Relaxed structures from a DFT study of the reaction O-SiHCl2* + H2O → O-SiHCl(OH)* + HCl (co-reactant's ligand exchange; following O-H* + SiHCl3 → O-SiHCl2* + HCl; the grafted Si is bonded to one O of the surface) on hydroxylated α-Al2O3(0001), with 15.3 bridging OH per nm²

They can include metastable forms, forms that only their symmetry keeps from distorting, and reference structures, such as a clean host or a free molecule. Many lattices were held, and may come from another functional. Learned potentials proposed many of the starting structures, and made any amorphous part.

A slab (49 Al, 1 Cl, 22 H, 85 O and 1 Si atoms), relaxed in r2SCAN+rVV10 with the first 35 atoms held:
158
Lattice="12.5758 0 0 -6.2879 10.891 0 0 0 22.5" pbc="T T F"
Al 0.001 0 6
Al 8.085 1.556 6
Al 3.594 3.112 6
Al -0.897 4.668 6
Al 7.187 6.224 6
Al 2.696 7.78 6
Al -1.796 9.335 6
O 11.002 0.59 6.137
O 1.299 1.069 6.137
O 3.871 1.453 6.137
O 6.511 2.146 6.137
O 9.383 2.625 6.137
O -0.621 3.009 6.137
O 2.019 3.702 6.137
O 4.892 4.181 6.137
O 7.464 4.565 6.137
O -2.472 5.258 6.137
O 0.401 5.737 6.137
O 2.972 6.121 6.137
O 5.612 6.814 6.137
O -4.091 7.293 6.137
O -1.519 7.677 6.137
O 1.121 8.369 6.137
O 3.994 8.848 6.137
O 6.565 9.233 6.137
O -3.37 9.925 6.137
O -0.498 10.404 6.137
O 2.074 10.788 6.137
Al 5.39 1.038 7.002
Al 0.899 2.594 7.002
Al 8.984 4.149 7.002
Al 4.492 5.705 7.002
Al 0.001 7.261 7.002
Al -4.49 8.817 7.002
Al 3.594 10.373 7.002
Al 2.696 0.519 7.278
Al 10.779 2.075 7.278
Al 6.289 3.631 7.279
Al 1.797 5.187 7.279
Al -2.694 6.742 7.279
Al 5.391 8.299 7.28
Al 0.899 9.855 7.278
O 4.277 0.066 8.277
O 6.788 0.56 8.276
O 9.598 0.932 8.278
O -0.214 1.623 8.276
O 2.297 2.115 8.274
O 5.108 2.488 8.277
O 7.869 3.178 8.279
O 10.379 3.671 8.274
O 0.617 4.046 8.278
O 3.377 4.737 8.285
O 5.888 5.226 8.275
O 8.7 5.599 8.277
O -1.111 6.288 8.28
O 1.4 6.783 8.28
O 4.203 7.152 8.285
O 6.97 7.846 8.277
O -3.093 8.338 8.274
O -0.28 8.71 8.278
O 2.477 9.403 8.279
O 4.991 9.894 8.275
O -4.773 10.267 8.275
Al 0.003 0 9.148
Al 3.596 3.108 9.148
Al -0.898 4.664 9.149
Al 7.185 6.221 9.148
Al -1.794 9.334 9.147
Al 8.086 1.555 9.152
Al 2.692 7.784 9.151
Al 5.39 1.036 9.607
Al 0.896 2.593 9.605
Al 8.981 4.15 9.607
Al 4.485 5.706 9.612
Al -0.001 7.263 9.609
Al -4.491 8.818 9.604
Al 3.592 10.376 9.607
O -0.627 3.236 10.446
O 8.361 0.121 10.461
O 11.189 0.48 10.461
O 1.113 0.965 10.46
O 3.872 1.676 10.459
O 6.697 2.032 10.465
O 9.196 2.521 10.463
O 2.213 3.583 10.455
O 4.707 4.076 10.465
O 7.462 4.789 10.46
O -2.284 5.146 10.462
O 0.224 5.644 10.478
O 2.952 6.341 10.493
O 5.8 6.701 10.455
O 8.297 7.187 10.458
O -1.526 7.898 10.453
O 1.31 8.25 10.475
O 3.807 8.74 10.453
O 6.567 9.46 10.454
O -3.184 9.814 10.459
O -0.683 10.296 10.458
Al 2.698 0.516 11.384
Al 10.782 2.079 11.38
Al 6.293 3.628 11.385
Al 1.801 5.155 11.387
Al -2.7 6.741 11.379
Al 5.402 8.305 11.371
Al 0.901 9.853 11.386
Al 12.556 0.026 11.717
Al 8.064 1.573 11.723
Al 3.579 3.124 11.716
Al -0.914 4.693 11.717
Al 7.163 6.244 11.715
Al 2.689 7.8 11.718
Al -1.818 9.355 11.712
O 0.632 4.215 12.52
O 4.247 7.329 12.523
O -0.275 8.87 12.538
O 6.939 0.437 12.602
H 4.824 0.595 12.648
O 9.61 1.104 12.56
O -0.419 1.55 12.617
O 2.446 2.001 12.599
H 0.338 2.164 12.625
O 5.118 2.655 12.563
O 7.662 3.097 12.625
O -2.035 3.561 12.608
H 8.417 3.712 12.647
O 3.175 4.653 12.618
O 6.038 5.112 12.604
H 3.936 5.262 12.622
O 8.704 5.767 12.56
O -1.325 6.218 12.621
H -0.615 6.883 12.607
O 6.769 7.769 12.616
O -2.947 8.225 12.596
H 7.527 8.38 12.638
O 2.282 9.317 12.62
O 5.142 9.784 12.594
O -4.767 10.437 12.559
O -2.22 10.873 12.62
H 3.036 9.933 12.651
O 1.61 6.702 12.771
H 7.298 0.146 13.445
H 2.82 1.731 13.442
H -1.63 3.262 13.427
H 6.432 4.828 13.434
H 4.449 7.495 13.443
H -2.569 7.958 13.439
H 5.519 9.494 13.429
H 9.776 1.349 13.471
H 5.283 2.905 13.473
H 0.813 4.348 13.461
H 8.876 6.028 13.465
H -0.106 9.046 13.467
H -4.595 10.684 13.468
Si 1.801 6.573 14.357
H 3.176 6.745 14.839
O 1.2 5.167 14.979
Cl 0.716 8.02 15.416
H 0.467 5.284 15.59

A slab (49 Al, 1 Cl, 22 H, 85 O and 1 Si atoms), relaxed in r2SCAN+rVV10 with the first 35 atoms held:
158
Lattice="12.5758 0 0 -6.2879 10.891 0 0 0 22.5" pbc="T T F"
Al 0.001 0 6
Al 8.085 1.556 6
Al 3.594 3.112 6
Al -0.897 4.668 6
Al 7.187 6.224 6
Al 2.696 7.78 6
Al -1.796 9.335 6
O 11.002 0.59 6.137
O 1.299 1.069 6.137
O 3.871 1.453 6.137
O 6.511 2.146 6.137
O 9.383 2.625 6.137
O -0.621 3.009 6.137
O 2.019 3.702 6.137
O 4.892 4.181 6.137
O 7.464 4.565 6.137
O -2.472 5.258 6.137
O 0.401 5.737 6.137
O 2.972 6.121 6.137
O 5.612 6.814 6.137
O -4.091 7.293 6.137
O -1.519 7.677 6.137
O 1.121 8.369 6.137
O 3.994 8.848 6.137
O 6.565 9.233 6.137
O -3.37 9.925 6.137
O -0.498 10.404 6.137
O 2.074 10.788 6.137
Al 5.39 1.038 7.002
Al 0.899 2.594 7.002
Al 8.984 4.149 7.002
Al 4.492 5.705 7.002
Al 0.001 7.261 7.002
Al -4.49 8.817 7.002
Al 3.594 10.373 7.002
Al 2.696 0.518 7.278
Al 10.779 2.075 7.278
Al 6.29 3.631 7.279
Al 1.797 5.189 7.28
Al -2.694 6.742 7.279
Al 5.391 8.299 7.279
Al 0.898 9.855 7.279
O 4.274 0.068 8.28
O 6.786 0.559 8.277
O 9.598 0.932 8.278
O -0.214 1.623 8.278
O 2.296 2.116 8.278
O 5.106 2.486 8.278
O 7.871 3.176 8.279
O 10.383 3.669 8.275
O 0.617 4.046 8.282
O 3.375 4.737 8.283
O 5.889 5.225 8.272
O 8.702 5.598 8.276
O -1.11 6.289 8.28
O 1.399 6.783 8.278
O 4.205 7.152 8.282
O 6.972 7.845 8.276
O -3.094 8.34 8.273
O -0.281 8.712 8.278
O 2.478 9.404 8.277
O 4.991 9.895 8.273
O -4.775 10.269 8.277
Al -0.001 -0.001 9.145
Al 3.595 3.113 9.144
Al 7.188 6.218 9.145
Al 8.086 1.553 9.153
Al -0.897 4.667 9.152
Al 2.692 7.784 9.152
Al -1.795 9.332 9.151
Al 5.389 1.036 9.609
Al 0.898 2.596 9.604
Al 8.986 4.146 9.607
Al 4.488 5.709 9.608
Al 0 7.268 9.611
Al -4.492 8.814 9.602
Al 3.588 10.374 9.606
O 5.808 6.695 10.448
O -1.53 7.9 10.447
O 3.811 8.741 10.449
O 8.359 0.123 10.46
O 11.187 0.475 10.461
O 1.106 0.965 10.466
O 3.863 1.68 10.467
O 6.696 2.033 10.464
O 9.201 2.518 10.466
O -0.617 3.227 10.461
O 2.206 3.591 10.467
O 4.712 4.073 10.454
O 7.467 4.785 10.457
O -2.277 5.137 10.459
O 0.227 5.648 10.484
O 2.957 6.349 10.477
O 8.301 7.184 10.455
O 1.313 8.257 10.471
O 6.563 9.452 10.451
O -3.189 9.813 10.46
O -0.691 10.299 10.463
Al 2.687 0.517 11.369
Al 10.786 2.072 11.386
Al 6.298 3.626 11.384
Al 1.815 5.197 11.396
Al -2.694 6.736 11.37
Al 5.401 8.284 11.375
Al 0.897 9.856 11.396
Al 8.068 1.572 11.725
Al 3.592 3.14 11.702
Al -0.897 4.68 11.722
Al 7.17 6.236 11.712
Al 2.699 7.817 11.722
Al -1.824 9.364 11.724
Al 6.25 10.874 11.711
O 4.25 7.313 12.502
O -0.28 8.894 12.529
O -4.766 10.447 12.546
O 4.042 0.01 12.615
O 6.931 0.45 12.595
H 4.808 0.611 12.646
O 9.615 1.104 12.564
O -0.428 1.499 12.636
H 0.414 1.975 12.631
O 2.395 2.058 12.615
O 5.109 2.652 12.566
O 7.664 3.096 12.624
O -2.009 3.55 12.613
H 8.412 3.72 12.646
O 0.652 4.343 12.595
O 3.191 4.657 12.602
O 6.042 5.106 12.596
H 3.939 5.28 12.637
O 8.713 5.758 12.553
O -1.322 6.218 12.598
H -0.625 6.894 12.565
O 6.778 7.759 12.611
O -2.941 8.221 12.606
H 7.542 8.362 12.632
O 2.279 9.33 12.618
O 5.13 9.756 12.591
O 1.628 6.719 12.747
H 3.029 9.95 12.657
H 1.074 3.548 12.933
H 7.254 0.142 13.446
H 2.784 1.753 13.442
H 6.417 4.838 13.439
H 4.401 7.43 13.443
H -2.542 7.935 13.434
H 5.467 9.461 13.441
H 9.772 1.352 13.475
H 5.269 2.926 13.47
H -1.62 3.287 13.451
H 8.886 6.017 13.459
H -0.066 8.837 13.467
H -4.572 10.601 13.47
Si 1.509 6.559 14.338
H 1.162 5.243 14.867
O 0.42 7.686 14.874
Cl 3.255 7.032 15.406
H 0.449 7.857 15.819

A slab (49 Al, 1 Cl, 22 H, 85 O and 1 Si atoms), relaxed in r2SCAN+rVV10 with the first 35 atoms held:
158
Lattice="12.5758 0 0 -6.2879 10.891 0 0 0 22.5" pbc="T T F"
Al 0.001 0 6
Al 8.085 1.556 6
Al 3.594 3.112 6
Al -0.897 4.668 6
Al 7.187 6.224 6
Al 2.696 7.78 6
Al -1.796 9.335 6
O 11.002 0.59 6.137
O 1.299 1.069 6.137
O 3.871 1.453 6.137
O 6.511 2.146 6.137
O 9.383 2.625 6.137
O -0.621 3.009 6.137
O 2.019 3.702 6.137
O 4.892 4.181 6.137
O 7.464 4.565 6.137
O -2.472 5.258 6.137
O 0.401 5.737 6.137
O 2.972 6.121 6.137
O 5.612 6.814 6.137
O -4.091 7.293 6.137
O -1.519 7.677 6.137
O 1.121 8.369 6.137
O 3.994 8.848 6.137
O 6.565 9.233 6.137
O -3.37 9.925 6.137
O -0.498 10.404 6.137
O 2.074 10.788 6.137
Al 5.39 1.038 7.002
Al 0.899 2.594 7.002
Al 8.984 4.149 7.002
Al 4.492 5.705 7.002
Al 0.001 7.261 7.002
Al -4.49 8.817 7.002
Al 3.594 10.373 7.002
Al 2.695 0.518 7.277
Al 10.78 2.076 7.279
Al 6.29 3.631 7.278
Al 1.796 5.188 7.28
Al -2.694 6.742 7.279
Al 5.391 8.298 7.279
Al 0.898 9.855 7.278
O 4.275 0.067 8.279
O 6.787 0.559 8.277
O 9.598 0.931 8.279
O -0.215 1.624 8.278
O 2.296 2.115 8.275
O 5.105 2.485 8.275
O 7.871 3.177 8.279
O 10.384 3.669 8.277
O 0.615 4.047 8.281
O 3.375 4.738 8.28
O 5.89 5.226 8.271
O 8.702 5.598 8.276
O -1.109 6.289 8.283
O 1.398 6.785 8.28
O 4.207 7.154 8.28
O 6.972 7.845 8.276
O -3.094 8.339 8.273
O -0.28 8.712 8.278
O 2.479 9.403 8.279
O 4.99 9.895 8.275
O -4.775 10.268 8.276
Al 0 0 9.146
Al 3.593 3.114 9.141
Al 7.188 6.218 9.147
Al 2.694 7.781 9.147
Al -1.796 9.332 9.149
Al 8.085 1.555 9.152
Al -0.897 4.668 9.159
Al 5.387 1.038 9.606
Al 0.898 2.598 9.605
Al 8.987 4.147 9.608
Al 4.489 5.707 9.609
Al 0.001 7.266 9.614
Al -4.493 8.813 9.602
Al 3.59 10.374 9.606
O 4.715 4.068 10.444
O 8.359 0.12 10.464
O 11.185 0.475 10.462
O 1.105 0.964 10.464
O 3.861 1.677 10.463
O 6.697 2.033 10.46
O 9.202 2.518 10.467
O -0.614 3.229 10.468
O 2.202 3.591 10.463
O 7.466 4.784 10.458
O -2.276 5.136 10.461
O 0.228 5.647 10.49
O 2.959 6.351 10.468
O 5.806 6.696 10.452
O 8.3 7.182 10.454
O -1.528 7.903 10.451
O 1.313 8.264 10.475
O 3.812 8.741 10.457
O 6.562 9.452 10.453
O -3.191 9.814 10.457
O -0.692 10.299 10.461
Al 2.684 0.515 11.371
Al 10.788 2.074 11.39
Al 6.294 3.625 11.384
Al 1.817 5.202 11.417
Al -2.696 6.734 11.371
Al 5.407 8.286 11.385
Al 0.888 9.86 11.384
Al 8.069 1.577 11.721
Al 3.589 3.131 11.691
Al -0.891 4.682 11.734
Al 7.17 6.234 11.714
Al 2.708 7.804 11.708
Al -1.831 9.363 11.719
Al 6.252 10.878 11.712
O 4.249 7.328 12.518
O -0.286 8.89 12.544
O -4.768 10.445 12.547
O 4.043 0.007 12.612
O 6.924 0.451 12.58
H 4.802 0.618 12.638
O 9.611 1.102 12.567
O -0.429 1.502 12.635
H 0.409 1.984 12.631
O 2.394 2.049 12.608
O 5.107 2.65 12.563
O 7.661 3.095 12.623
O -2.011 3.551 12.615
H 8.407 3.721 12.65
O 0.652 4.354 12.629
O 3.192 4.639 12.573
O 6.036 5.108 12.596
O 8.711 5.756 12.554
O -1.329 6.225 12.594
H -0.623 6.891 12.562
O 6.779 7.758 12.613
O -2.953 8.225 12.597
H 7.545 8.359 12.637
O 2.304 9.346 12.618
O 5.13 9.763 12.592
H 3.055 9.972 12.626
H 3.937 5.256 12.656
O 1.641 6.715 12.72
H 1.077 3.558 12.96
H 2.777 1.759 13.442
H 6.401 4.842 13.445
H -2.584 7.948 13.44
H 5.459 9.468 13.445
H 7.178 0.221 13.477
H 9.767 1.361 13.477
H 5.244 2.939 13.467
H -1.629 3.296 13.46
H 8.888 5.998 13.464
H 4.43 7.32 13.46
H -0.107 8.949 13.49
H -4.58 10.611 13.471
H 1.748 8.875 14.159
Si 1.47 6.749 14.333
O 1.24 8.307 14.792
H 0.379 5.935 14.863
Cl 3.192 6.129 15.335

A slab (49 Al, 1 Cl, 22 H, 85 O and 1 Si atoms), relaxed in r2SCAN+rVV10 with the first 35 atoms held:
158
Lattice="12.5758 0 0 -6.2879 10.891 0 0 0 22.5" pbc="T T F"
Al 0.001 0 6
Al 8.085 1.556 6
Al 3.594 3.112 6
Al -0.897 4.668 6
Al 7.187 6.224 6
Al 2.696 7.78 6
Al -1.796 9.335 6
O 11.002 0.59 6.137
O 1.299 1.069 6.137
O 3.871 1.453 6.137
O 6.511 2.146 6.137
O 9.383 2.625 6.137
O -0.621 3.009 6.137
O 2.019 3.702 6.137
O 4.892 4.181 6.137
O 7.464 4.565 6.137
O -2.472 5.258 6.137
O 0.401 5.737 6.137
O 2.972 6.121 6.137
O 5.612 6.814 6.137
O -4.091 7.293 6.137
O -1.519 7.677 6.137
O 1.121 8.369 6.137
O 3.994 8.848 6.137
O 6.565 9.233 6.137
O -3.37 9.925 6.137
O -0.498 10.404 6.137
O 2.074 10.788 6.137
Al 5.39 1.038 7.002
Al 0.899 2.594 7.002
Al 8.984 4.149 7.002
Al 4.492 5.705 7.002
Al 0.001 7.261 7.002
Al -4.49 8.817 7.002
Al 3.594 10.373 7.002
Al 2.696 0.518 7.277
Al 10.779 2.076 7.279
Al 6.29 3.631 7.278
Al 1.797 5.189 7.279
Al -2.694 6.741 7.28
Al 5.392 8.297 7.279
Al 0.898 9.855 7.278
O 4.276 0.067 8.281
O 6.788 0.558 8.276
O 9.598 0.93 8.277
O -0.214 1.624 8.279
O 2.297 2.116 8.278
O 5.104 2.484 8.274
O 7.871 3.176 8.276
O 10.385 3.668 8.276
O 0.615 4.047 8.283
O 3.372 4.739 8.278
O 5.888 5.225 8.271
O 8.702 5.597 8.275
O -1.109 6.291 8.283
O 1.398 6.785 8.281
O 4.204 7.154 8.278
O 6.973 7.845 8.275
O -3.092 8.338 8.274
O -0.279 8.712 8.28
O 2.478 9.403 8.28
O 4.991 9.895 8.275
O -4.773 10.269 8.275
Al 0.002 0 9.143
Al 3.596 3.116 9.14
Al 2.695 7.783 9.147
Al -1.795 9.332 9.15
Al 8.085 1.557 9.151
Al -0.899 4.668 9.157
Al 7.188 6.217 9.154
Al 5.391 1.038 9.608
Al 0.899 2.597 9.605
Al 8.984 4.147 9.61
Al 4.49 5.704 9.607
Al 0.001 7.267 9.613
Al -4.492 8.808 9.602
Al 3.591 10.375 9.604
O 4.7 4.061 10.437
O 5.8 6.706 10.441
O 6.565 9.456 10.448
O 8.362 0.12 10.462
O 11.187 0.477 10.463
O 1.107 0.965 10.465
O 3.862 1.67 10.469
O 6.695 2.034 10.458
O 9.207 2.516 10.46
O -0.607 3.23 10.474
O 2.202 3.592 10.47
O 7.464 4.782 10.453
O -2.274 5.135 10.457
O 0.229 5.648 10.487
O 2.96 6.352 10.471
O 8.298 7.18 10.455
O -1.523 7.904 10.459
O 1.312 8.261 10.484
O 3.815 8.74 10.457
O -3.188 9.811 10.457
O -0.688 10.298 10.464
Al 2.684 0.507 11.369
Al 10.789 2.076 11.392
Al 6.289 3.632 11.402
Al 1.811 5.204 11.4
Al -2.707 6.73 11.375
Al 5.415 8.289 11.375
Al 0.895 9.862 11.383
Al 8.069 1.586 11.716
Al 3.597 3.112 11.69
Al -0.893 4.686 11.733
Al 7.16 6.214 11.732
Al 2.72 7.793 11.71
Al -1.827 9.359 11.719
Al 6.252 10.878 11.708
O 3.231 4.658 12.521
O 8.708 5.747 12.543
O 4.263 7.325 12.54
O -4.768 10.444 12.543
O 4.046 0.003 12.615
O 6.932 0.445 12.58
O 9.61 1.104 12.566
O -0.431 1.49 12.644
O 2.393 2.044 12.618
O 5.101 2.653 12.588
O 7.652 3.091 12.606
O -2.003 3.549 12.617
O 0.655 4.365 12.65
O 6.03 5.094 12.583
H 5.12 5.435 12.589
O -1.337 6.226 12.586
H -0.645 6.905 12.562
O 6.78 7.76 12.603
O -2.957 8.227 12.595
H 7.556 8.347 12.623
O -0.281 8.887 12.572
O 2.321 9.346 12.607
O 5.133 9.76 12.591
H 3.068 9.978 12.611
H 4.797 0.623 12.652
H 0.42 1.947 12.67
H 8.364 3.748 12.681
O 1.636 6.714 12.727
H 1.047 3.51 12.86
H 2.785 1.734 13.442
H 5.324 3.058 13.431
H -2.608 7.937 13.442
H 5.487 9.475 13.438
H 7.204 0.246 13.479
H 9.757 1.378 13.473
H -1.621 3.297 13.463
H 3.084 4.753 13.468
H 8.84 5.929 13.474
H 4.43 7.455 13.474
H -0.152 9.106 13.501
H -4.572 10.584 13.469
H 1.869 8.883 14.114
Si 1.347 6.795 14.32
H 0.094 6.193 14.768
O 1.429 8.34 14.825
Cl 2.832 5.755 15.385

A slab (49 Al, 1 Cl, 22 H, 85 O and 1 Si atoms), relaxed in r2SCAN+rVV10 with the first 35 atoms held:
158
Lattice="12.5758 0 0 -6.2879 10.891 0 0 0 22.5" pbc="T T F"
Al 0.001 0 6
Al 8.085 1.556 6
Al 3.594 3.112 6
Al -0.897 4.668 6
Al 7.187 6.224 6
Al 2.696 7.78 6
Al -1.796 9.335 6
O 11.002 0.59 6.137
O 1.299 1.069 6.137
O 3.871 1.453 6.137
O 6.511 2.146 6.137
O 9.383 2.625 6.137
O -0.621 3.009 6.137
O 2.019 3.702 6.137
O 4.892 4.181 6.137
O 7.464 4.565 6.137
O -2.472 5.258 6.137
O 0.401 5.737 6.137
O 2.972 6.121 6.137
O 5.612 6.814 6.137
O -4.091 7.293 6.137
O -1.519 7.677 6.137
O 1.121 8.369 6.137
O 3.994 8.848 6.137
O 6.565 9.233 6.137
O -3.37 9.925 6.137
O -0.498 10.404 6.137
O 2.074 10.788 6.137
Al 5.39 1.038 7.002
Al 0.899 2.594 7.002
Al 8.984 4.149 7.002
Al 4.492 5.705 7.002
Al 0.001 7.261 7.002
Al -4.49 8.817 7.002
Al 3.594 10.373 7.002
Al 2.696 0.519 7.277
Al 10.779 2.074 7.279
Al 6.29 3.631 7.279
Al 1.797 5.188 7.279
Al -2.694 6.742 7.278
Al 5.39 8.298 7.279
Al 0.899 9.855 7.279
O 4.274 0.069 8.278
O 6.787 0.561 8.276
O 9.598 0.932 8.277
O -0.214 1.623 8.278
O 2.296 2.116 8.279
O 5.105 2.487 8.278
O 7.871 3.178 8.281
O 10.383 3.671 8.28
O 0.617 4.044 8.28
O 3.376 4.736 8.281
O 5.891 5.224 8.272
O 8.705 5.598 8.279
O -1.112 6.288 8.281
O 1.397 6.783 8.278
O 4.206 7.152 8.278
O 6.974 7.845 8.277
O -3.093 8.339 8.273
O -0.283 8.71 8.278
O 2.476 9.401 8.278
O 4.991 9.894 8.272
O -4.775 10.268 8.276
Al -0.001 -0.001 9.144
Al 3.594 3.115 9.146
Al 7.189 6.218 9.145
Al -1.795 9.334 9.147
Al 8.086 1.554 9.156
Al -0.894 4.667 9.151
Al 2.693 7.78 9.151
Al 5.387 1.04 9.607
Al 0.901 2.597 9.605
Al 8.988 4.147 9.612
Al 4.488 5.708 9.608
Al -0.004 7.26 9.608
Al -4.491 8.814 9.603
Al 3.587 10.371 9.605
O 5.809 6.696 10.446
O 3.813 8.738 10.443
O 8.357 0.123 10.456
O 11.186 0.472 10.459
O 1.106 0.966 10.466
O 3.861 1.682 10.466
O 6.695 2.033 10.467
O 9.198 2.518 10.47
O -0.62 3.221 10.461
O 2.203 3.595 10.471
O 4.714 4.073 10.452
O 7.471 4.785 10.464
O -2.277 5.142 10.478
O 0.224 5.636 10.475
O 2.96 6.35 10.469
O 8.305 7.184 10.46
O -1.533 7.897 10.454
O 1.301 8.251 10.477
O 6.564 9.452 10.453
O -3.189 9.818 10.455
O -0.69 10.302 10.455
Al 2.688 0.52 11.372
Al 10.779 2.062 11.385
Al 6.297 3.625 11.389
Al 1.814 5.212 11.412
Al -2.699 6.739 11.391
Al 5.402 8.285 11.38
Al 0.901 9.856 11.393
Al 8.058 1.562 11.732
Al 3.59 3.143 11.702
Al -0.889 4.656 11.713
Al 7.163 6.237 11.708
Al 2.714 7.814 11.72
Al -1.819 9.376 11.708
Al 6.252 10.873 11.71
H -0.185 7.94 12.414
O -1.276 6.223 12.544
O 4.26 7.309 12.505
O 4.051 0.007 12.61
O 6.913 0.427 12.586
H 4.813 0.613 12.649
O 9.608 1.097 12.563
O -0.428 1.497 12.635
H 0.409 1.979 12.625
O 2.398 2.055 12.616
O 5.107 2.65 12.566
O 7.658 3.086 12.631
O -2.005 3.537 12.622
O 0.646 4.348 12.614
O 3.192 4.656 12.6
O 6.038 5.107 12.593
H 3.934 5.285 12.645
O 8.697 5.779 12.589
O 6.782 7.764 12.609
O -2.943 8.237 12.596
H 7.537 8.376 12.616
O -0.283 8.894 12.58
O 2.285 9.331 12.596
O 5.128 9.758 12.587
H 3.032 9.952 12.65
O -4.766 10.449 12.551
H 8.41 3.702 12.669
O 1.643 6.719 12.72
H 1.078 3.561 12.959
H 7.195 0.095 13.443
H 2.786 1.761 13.447
H -1.603 3.236 13.442
H 6.394 4.852 13.449
H 5.44 9.472 13.449
H 9.763 1.323 13.481
H 5.265 2.92 13.471
H 8.765 6.116 13.484
H -1.253 6.312 13.501
H 4.366 7.447 13.45
H -2.648 8.104 13.5
H -4.596 10.639 13.473
H -0.041 8.221 14.25
Si 1.438 6.597 14.323
O 0.102 7.416 14.794
H 1.334 5.257 14.892
Cl 3.063 7.423 15.356
